Computed values

Formula  Symmetry  Method  Density of states within about 0.2 eV of the Fermi energy [states/eV per atom]
ordered Sn$_{0.5}$Ge$_{0.5}$  P$\bar{6}$m2  WC  0.057
Mg$_2$Cu$_3$As  R$\bar{3}$m  rev-vdW-DF2  0.272